DFT results

Task: estimate the DFT-PBEsol result for the band of the C-F stretch of CF bonded to C and two F (one mode per cell) at the reacting site after the step OH* + CF3COOH → O2CCF3* + H2O on ($\bar{1}$11) facet of monoclinic HfO$_{2}$ hydroxylated to 2.3 terminal and 2.3 bridging OH sites per nm² (1.3 nm² cell) (remark: such values missed their lab check in r2SCAN+rVV10; the product may have lower forms).
Answer: harmonic vibrational wavenumber ν̃ 1174 cm-1

Q: What does DFT (r2SCAN) give for a Zn atom (neighbours O at 1.91, 1.94, 1.98 and 2.14 Å; nearest metal Ga at 2.76 Å; 2.2 Å from the defect) at interstitial H (charge +1; as a hydroxyl; nearest metals Zn at 2.2 Å, Zn at 2.5 Å, Ga at 2.7 Å, Zn at 2.7 Å and Ga at 2.8 Å) in amorphous Ga-Zn-O with Ga:Zn = 1:1 (remark: not checked against measurements; a learned potential made the glass; includes a lasting rearrangement of the glass; without the cell's charged background, about 0.2 eV higher per unit of positive charge; with the core hole its sign may differ)?
A: The initial-state contribution to the Zn 1s binding energy shift from the average over Zn atoms in the defect-free film is 0.23 eV and the initial-state Zn 1s core-level binding energy shift relative to the same atom in the defect-free structure is -0.46 eV.

Q: What does r2SCAN molecular dynamics give for the recoil ejection of I from the surface of Si(111), with one H on each top Si atom, then modified (H replaced by I: 5.2 per nm²) (kick along the outward normal to the I atom, which has 1 I-Si bond to the surface and is outermost, 1.15 nm² cell at 0 K) (remark: not checked against measurements)?
A: The estimated kinetic energy remaining in the outward motion of I once free of the surface, given a recoil of 3.7 eV is 0.10 eV, the estimated kinetic energy remaining in the outward motion of I once free of the surface, given a recoil of 3.903 eV is 0.25 eV and the estimated kinetic energy remaining in the outward motion of I once free of the surface, given a recoil of 4.149 eV is 0.48 eV.

Task: estimate the rev-vdW-DF2 result for substitutional Ir on one Al site 4.0 Å below the Al-terminated Al$_{3}$Ti(110) surface (Ir relaxes off the site).
Answer: Ir z-coordinate relative to the top atoms of the clean slab (positive towards vacuum) -3.91 Å, deviation of the iridium atom from the regular lattice position 0.88 Å, shortest d(Ir–Al) 2.47 Å, shortest d(Ir–Ti) 2.69 Å, AIM atomic charge q_Ir -3.35 e and maximal displacement magnitude among host atoms 0.23 Å

Q: What does DFT-PBEsol give for the polar Pca2₁ phase of Hf$_{0.5}$Zr$_{0.5}$O$_{2}$ with 6.25 cat.% Al and 6.25 cat.% Ta (clamped to the polar phase's (001) plane at -2% biaxial strain, in its own lowest orientation, one quasi-random Hf14Zr14Al2Ta2O64 cell) (remark: not checked against measurements)?
A: The relative energy (polar Pca2_1 film = 0) is -14.6 meV per formula unit.

Q: What does PBEsol ΔSCF on r2SCAN+rVV10 geometries give for an O atom (in ClOV; bonded to V; accepting an H bond from O) of the adsorbed product of the step O-H* + O-VOCl2* → (O)2VOCl* + HCl (earlier: VOCl3 binds at O-H and loses Cl as HCl) on am-SiO$_{2}$ with a surface OH concentration of 4.1 per nm² (coverage 0.69 per nm²) (remark: its lab check passed, but had no case like this; one small patch, and a learned potential made the glass; the surface is metastable, as it has a lower form; the product may have lower forms)?
A: The O 1s core ionization energy (relative to the vacuum level of the surface with no adsorbate, calibrated using one experimental peak) is 537.58 eV and the ΔE$_{B}$(O 1s) relative to the substrate line is -0.58 eV.

Task: estimate the r2SCAN with HSE06 band edges + a polaron self-interaction correction result for K on Zn's site in MgZn7Se8 (F-43m) (an ordered alloy, on the 4b site with 4 Se neighbours at a mean 2.47 Å, in the growth that favours it most, with chemical potentials relative to the elements of -2.18 eV for K and -1.56 eV for Zn) (remark: not converged with the cell's size; not checked against measurements).
Answer: formation energy at the VBM for charge state 0 2.25 eV

Q: What does DFT (r2SCAN) give for a vacancy of Ti in rutile TiO2 (P42/mnm) (net spin 1 μB at charge -1 and 0 μB at charge -2, in a metastable form at charge -2) (remark: one charge is never the lowest (negative U); depends on the cell's size; the host also self-traps holes; from an extrapolated curve; such barriers missed their lab check, and real ones can be far lower)?
A: The classical hole trapping barrier from configuration-coordinate potential energy curves, defect charge -2 before capture is 0.03 eV and the ΔE$_{b}$ for h⁺ capture (Marcus), initial charge state -2 is 0.03 eV.

Q: What does DFT (LDA) give for an SnS-type monolayer of PbGeSSe (Ge and S above, Pb and Se below) (relaxed from a polar start) (remark: not checked against measurements)?
A: The valence-band maximum (VBM) vs. vacuum above the slab is -5.284 eV and the conduction-band minimum (CBM) measured from the upper-surface vacuum level is -4.331 eV.

Q: What does rev-vdW-DF2 on r2SCAN+rVV10 geometries give for one N atom on free-standing monolayer 1H-MoS2 with O in place of one S of the upper face (at the transition state for passing through)?
A: The total spin magnetic moment is 1 μB.

Task: estimate the DFT (r2SCAN) result for Σ3 (111)[1$\bar{1}$0] symmetric tilt grain boundary of CsCl-structured NiAl with substitutional Mg on Ni sites (7.04 solute atoms per nm²) (remark: the solute changed the boundary's structure).
Answer: minimum Mg-Ni internuclear distance 2.68 Å, minimum Mg-Al internuclear distance 2.71 Å, q$_{Bader}$(Mg solute) 1.58 e and expansion normal to the boundary relative to the clean boundary 0.58 Å

Q: What does rev-vdW-DF2 give for an ordered monolayer of C6H6O (R-OH → RO* + ½ H2, R = phenyl) on bare Ag(111) surface (3.47 molecules per nm², 1 per cell) (remark: this kind of calculation missed its lab check; such changes were mostly too negative)?
A: The Φ$_{coated}$ − Φ$_{uncoated}$ is -0.06 eV.

Q: What does r2SCAN on PBEsol geometries give for copper atoms randomly occupying rhodium lattice sites in Rh (elemental rhodium) (Fm$\bar{3}$m, #225) (5.8 per 100 lattice sites)?
A: The approximate Rh share of the projected DOS at the Fermi level is 97 % and the approximate Cu share of the projected DOS at the Fermi level is 3 %.

Task: estimate the PBEsol on HSE06 geometries result for N on O's site with added H (charge +5; spin moment 1 μB; 1.1 Å into the amorphous InGaZn4O7 from the interface; nearest its centre are O at 0.9 Å, H at 1.3 Å and N at 1.3 Å) in a stack of a-Al$_{2}$O$_{3}$ on a-InGaZn$_{4}$O$_{7}$ (remark: atoms' shifts narrowly missed their lab check; one small model of the interface; includes a wider rearrangement of the stack; atoms move off their sites).
Answer: defect-induced initial-state O 1s core-level shift for one atom 0.9 Å from the defect center 3.10 eV, defect-induced initial-state O 1s core-level shift for one atom 1.6 Å from the defect center 3.26 eV, defect-induced initial-state O 1s core-level shift for one atom 2.1 Å from the defect center 1.82 eV, defect-induced initial-state Zn 2p core-level shift for one atom 2.4 Å from the defect center 1.18 eV, defect-induced initial-state Zn 2p core-level shift for one atom 2.5 Å from the defect center 1.80 eV and defect-induced initial-state Zn 2p core-level shift for one atom 2.9 Å from the defect center 1.00 eV

Q: What does r2SCAN+rVV10 on r2SCAN geometries give for the recoil ejection of O from the surface of adsorbate-free monoclinic ZrO$_{2}$(001) surface after reconstruction (kick along the outward normal to the O atom, which has 2 O-Zr bonds to the surface and is outermost, 1.07 nm² cell at 0 K) (remark: not checked against measurements)?
A: The unrelaxed binding energy of O (cost of removal as a neutral atom, all atoms fixed) is 9.42 eV.

Q: What does hybrid DFT (HSE06) give for a Be$_{\mathrm{C}}$-Sn$_{\mathrm{C}}$ pair in cubic diamond (carbon) (charge -1, spin 1/2, about C3v symmetry, nucleus: Be with 6 C at 1.62 to 2.06 Å and 1 Sn at 1.96 Å, part of the defect and with the most spin)?
A: The smallest-magnitude principal ⁹Be hyperfine value is -34.3 MHz, the principal ⁹Be hyperfine coupling of middle magnitude is -34.3 MHz and the principal ⁹Be hyperfine coupling largest in magnitude is -47 MHz.

Q: What does DD-PBE0 on HSE06 geometries give for a Ca$_{\mathrm{Ga}}$-H$_{\mathrm{i}}$ pair in GaN (gallium mononitride) (charge +1, spin 1/2, about C1 symmetry, nucleus: Ga with 4 N at 1.91 to 1.98 Å, 1.98 Å from the atom with the most spin) (remark: the isotropic part lacks core polarization)?
A: The isotropic hf interaction constant a of ⁶⁹Ga is -83.1 MHz and the dipolar hyperfine coupling T(⁶⁹Ga) (A∥ = A$_{iso}$ + 2T) is 1.94 MHz.

Q: What does r2SCAN+rVV10//rev-vdW-DF2 give for the reaction CH3C(C)NCCHN* → CH3C(C)NC* + HCN* on Al/Co-terminated CoAl(110) precovered with 14.3 Al per nm² (0.91 nm² cell) (remark: not checked against measurements; an adsorbed state may be short-lived; the slab's lower magnetic state isn't used)?
A: The surface reaction energy ΔE, each adsorbate in its own cell is 0.95 eV.

Task: estimate the rev-vdW-DF2 result for SiH2 adsorbed on Si-terminated Mo3Si(110) precovered with 5.9 O per nm² (1.35 nm² cell) (remark: this method missed its lab check on clean surfaces; the layer rearranges into a higher form than its reference, and a lower one may exist).
Answer: formation energy w.r.t. SiH$_{4}$(g) + H$_{2}$(g) -0.83 eV and weakening of adsorption relative to the clean surface (positive if weaker) 0.17 eV

Q: What does HSE06 on r2SCAN geometries give for an O atom (bonded to 2 Ga and 1 Zn; 3.74 Å from the defect) at an O vacancy holding one H (charge -1; as H on metal; the missing O was bonded to 3 Ga; nearest metals Ga at 1.9 Å, Ga at 2.0 Å, Ga at 2.5 Å, Ga at 2.9 Å and Zn at 3.0 Å) in amorphous Ga-Zn-O with Ga:Zn = 5:1 (remark: such values missed their lab check; a learned potential made the glass; metals trap two of the electrons; includes a lasting rearrangement of the glass)?
A: The oxygen-17 quadrupolar coupling C_Q is 4.70 MHz.

Q: What does PBEsol on rescaled r2SCAN geometries give for an unsupported 0.76-nm-thick nanosheet with (10$\bar{1}$0) faces, made of Al$_{3}$Ni$_{2}$ (P$\bar{3}$m1, #164) (7 atomic layers, both faces Al-terminated) (remark: this method missed its lab check on elements' work functions)?
A: The work function is 4.04 eV.

Task: estimate the r2SCAN with HSE06 band edges result for a W$_{\mathrm{Zn}}$ center in zinc-blende ZnS (F$\bar{4}$3m, #216) (remark: spin-orbit coupling matters here, and is left out; less sure for a partly filled d or f shell; the host's gap may be too narrow).
Answer: (2+/+) charge transition level above the VBM 1.59 eV, (2+/+) charge transition level below the CBM 1.79 eV, (+/0) charge transition level above the VBM 2.35 eV and (+/0) charge transition level below the CBM 1.03 eV

Q: What does r2SCAN+rVV10 give for an N atom (bonded to O and Co, and to 2 Ru of the surface) of intact adsorbed Co(CO)3(NO) on clean Ru(0001) surface (coverage 0.99 per nm²) (remark: partly dissociated, with a bond stretched by over 18%)?
A: The N–O bond length is 1.32 Å, the N–Co bond length is 1.96 Å, the N–Ru bond length to the surface is 2.03 Å and the z coordinate relative to the highest non-hydrogen atom of the slab without adsorbate is 1.5 Å.

Q: What does DFT (r2SCAN) give for Ga diffusion by exchange with a vacancy in RuSi (ruthenium monosilicide) (Pm$\bar{3}$m, #221) (on Ru's site, paired with a vacancy of Ru, rich limits set by the pure elements or spontaneous vacancies, ignoring other compounds) (remark: this method missed its lab check; may not be converged with the cell's size; diffusion in real samples may be far faster)?
A: The Q with thermal equilibrium vacancies (Ru-rich limit) is 4.26 eV and the Q with thermal equilibrium vacancies (Si-rich limit) is 3.99 eV.

Task: estimate the r2SCAN with half a core hole result for an O atom (neighbours Ga at 1.86 Å (which has 4 O), Zn at 2.02 Å (4 O), In at 2.24 Å (5 O), In at 2.43 Å (6 O); 2.14 Å from the defect) at an O vacancy (charge +2; the missing O was bonded to 2 In and 1 Ga; nearest metals In at 2.0 Å, Ga at 2.1 Å, In at 2.7 Å, Zn at 3.1 Å and Ga at 3.1 Å) in amorphous In-Ga-Zn oxide (In:Ga:Zn = 4:1:1) (1 eV broadening, energy scale calibrated to ZnO's measured peak) (remark: not checked against measurements; a learned potential made the glass).
Answer: peak absorption cross section at the oxygen K edge (1st peak out of 4) 1.01 Mb, peak absorption cross section at the oxygen K edge (2nd peak out of 4) 1.05 Mb, O K-edge NEXAFS cross section at the 3rd of 4 maxima 0.94 Mb and peak absorption cross section σ$_{peak}$ at the oxygen K edge (4th peak out of 4) 0.44 Mb

Q: What does r2SCAN molecular dynamics give for the recoil ejection of AlBr from the surface of initially clean Al(110) surface with Br at a coverage of 1.1 × 10¹⁴ cm⁻² (kick along the outward normal to the group AlBr as a whole, which has 7 Al-Al bonds to the surface and whose Al lies 2.32 Å below the highest atom, 0.90 nm² cell at 0 K) (remark: not checked against measurements)?
A: The outward translational energy of desorbed AlBr (estimated, 2.765 eV recoil) is 0.08 eV, the outward translational energy of desorbed AlBr (estimated, 2.995 eV recoil) is 0.28 eV and the outward translational energy of desorbed AlBr (estimated, 3.736 eV recoil) is 0.98 eV.

Q: What does LAK with a full core hole on r2SCAN geometries give for an O atom (neighbours Ga at 1.91 Å (which has 4 O), In at 2.14 Å (5 O), In at 2.38 Å (6 O), In at 2.39 Å (6 O)) in amorphous In-Ga-Zn oxide (In:Ga:Zn = 2:3:1) (defect-free, quenched sample 5, 1 eV broadening, energy scale calibrated to ZnO's measured peak) (remark: such values missed their lab check; a learned potential made the glass)?
A: The rising-edge energy at 0.25 Mb in the O K-edge absorption spectrum is 531.74 eV, the O K-edge absorption centroid position in the 528–548 eV window is 538.28 eV, the O K-edge XAS peak position (1st of 3 peaks) is 533.2 eV, the O K-edge absorption peak energy (2nd of 3 peaks) is 539.3 eV and the position of the 3rd of 3 oxygen K-edge X-ray absorption peaks is 541.6 eV.

Task: estimate the DFT (r2SCAN) result for an O atom (bonded to 1 In and 3 Zn; 3.44 Å from the defect) at an O vacancy (charge 0; the missing O was bonded to 2 In and 1 Zn; nearest metals In at 2.0 Å, In at 2.1 Å, Zn at 2.6 Å, Zn at 2.8 Å and Zn at 3.4 Å) in amorphous In-Zn oxide (In:Zn = 1:3) (remark: such values missed their lab check; a learned potential made the glass; it may ionize in a larger cell).
Answer: oxygen-17 quadrupolar coupling C_Q 2.36 MHz and EFG asymmetry parameter η 0.85

Task: estimate the r2SCAN+rVV10 result for a single S atom adsorbed on monolayer 1T-ZrS$_{2}$ (remark: not checked against measurements).
Answer: adsorption energy relative to the free atom (negative = bound) -2.289 eV

Q: What does PBEsol on HSE06 geometries give for Si on Ga's site next to interstitial H in zinc-blende GaP (F-43m) (charge +1, spin 1/2, about C3v symmetry, nucleus: P with 4 Ga at 2.34 to 2.36 Å, 3.56 Å from the atom with the most spin, mean of 3 alike) (remark: this charge is never the stable one; the isotropic part lacks core polarization; in a test radical the isotropic part was over 25% off the all-electron value)?
A: The ³¹P Fermi contact hyperfine constant is 29.0 MHz and the ³¹P dipolar HFC A$_{dip}$ (A∥ = A$_{iso}$ + 2A_dip) is 3.89 MHz.

Q: What does r2SCAN+rVV10//rev-vdW-DF2 give for hydrogen transfer from cyclo[C(CH$_{2}$)CHCCHCH]* to the Al-terminated D0_23-ZrAl$_{3}$(110) surface, giving cyclo[C(CH$_{2}$)CCCHCH]* + H* (remark: not checked against measurements)?
A: The surface reaction energy ΔE, each adsorbate in its own cell is -0.13 eV.

Task: estimate the PBE0-D3(BJ)//ωB97X-D3(BJ) result for the reactant complex of the gas-phase oxygen transfer TaHCp2 + N2O → TaH(O)Cp2 + N2 (triplet) (remark: not checked against measurements; strong spin-orbit coupling is left out).
Answer: H − H(separated reactants) at 298 K -46.6 kJ/mol